Computed values

Hg2ZnS3 [Cc] (wavelength: 355, thickness: 2000, diameter: 50, bias: 3, gap: HSE06, bands: semilocal) was studied in AMSET (on r²SCAN's bands), where its mobility of electrons in the photodiode equals 482.0 cm²/(V s) and its mobility of holes in the photodiode equals 15.7 cm²/(V s). KNa2AgO2 [Pnnm] (wavelength: 248, thickness: 2000, diameter: 50, bias: 3, gap: HSE06, bands: semilocal) was studied in AMSET (on r²SCAN's bands), where its mobility of electrons in the photodiode equals 6.5 cm²/(V s) and its mobility of holes in the photodiode equals 0.4 cm²/(V s). K2Te [Fm-3m] (wavelength: 850, thickness: 1500, diameter: 20, bias: 2, gap: HSE06, bands: hse06) was studied in AMSET (on HSE06's bands), where its mobility of electrons in the photodiode equals 32.4 cm²/(V s) and its mobility of holes in the photodiode equals 0.4 cm²/(V s). Within AMSET (on r²SCAN's bands), LaSeF [P63/mmc] is found to have a mobility of electrons in the photodiode of 30.0 cm²/(V s) and a mobility of holes in the photodiode of 14.7 cm²/(V s). Rb2S5 [P212121] was studied in AMSET (on r²SCAN's bands), where its mobility of electrons in the photodiode equals 2.2 cm²/(V s) and its mobility of holes in the photodiode equals 0.4 cm²/(V s). Within AMSET (on r²SCAN+U's bands), BaNiO2 [Cmcm] (wavelength: 430, thickness: 400, diameter: 20, bias: 0.8, gap: HSE06, bands: semilocal, shift: -0.16) (remark: with an input set by hand) is found to have a mobility of electrons in the photodiode of 2.8 cm²/(V s) and a mobility of holes in the photodiode of 2.0 cm²/(V s). scheelite SrWO4 [I41/a] was studied in AMSET (on r²SCAN's bands), where its mobility of electrons in the photodiode equals 2.0 cm²/(V s) and its mobility of holes in the photodiode equals 1.7 cm²/(V s). Within a device simulation on DFT inputs, Na2HgSnSe4 [I-4] (wavelength: 470, thickness: 500, diameter: 20, bias: 1.2, gap: HSE06, bands: semilocal, electron mobility: 150) (remark: with an input set by hand) is found to have a mobility of electrons in the photodiode of 150.0 cm²/(V s). Within AMSET (on r²SCAN's bands), Ba5In4Te4S7 [Imm2] is found to have a mobility of electrons in the photodiode of 66.9 cm²/(V s) and a mobility of holes in the photodiode of 8.3 cm²/(V s). Within AMSET (on r²SCAN's bands), SrSCl [Cmce] (wavelength: 160, thickness: 2000, diameter: 50, bias: 3, gap: HSE06, bands: semilocal) is found to have a mobility of electrons in the photodiode of 4.9 cm²/(V s) and a mobility of holes in the photodiode of 5.1 cm²/(V s). stannite-type Cu2CdSiTe4 was studied in AMSET (on HSE06's bands), where its mobility of electrons in the photodiode equals 622.9 cm²/(V s) and its mobility of holes in the photodiode equals 179.0 cm²/(V s). Within AMSET (on r²SCAN's bands), ilmenite ZnSnO3 is found to have a mobility of electrons in the photodiode of 232.7 cm²/(V s) and a mobility of holes in the photodiode of 4.4 cm²/(V s). Within AMSET (on r²SCAN's bands), RhSbSe [P213] is found to have a mobility of electrons in the photodiode of 40.6 cm²/(V s) and a mobility of holes in the photodiode of 329.1 cm²/(V s). Within AMSET (on HSE06's bands), YBiSe3 [R3m] is found to have a mobility of electrons in the photodiode of 30.2 cm²/(V s) and a mobility of holes in the photodiode of 24.3 cm²/(V s). Within AMSET (on r²SCAN's bands), Na6ZnO4 [P63mc] is found to have a mobility of electrons in the photodiode of 64.1 cm²/(V s) and a mobility of holes in the photodiode of 1.5 cm²/(V s). Within AMSET (on r²SCAN's bands), BaGa2I6 [R3] (wavelength: 400, thickness: 2000, diameter: 80, bias: 5, gap: HSE06, bands: semilocal) is found to have a mobility of electrons in the photodiode of 2.2 cm²/(V s) and a mobility of holes in the photodiode of 1.0 cm²/(V s).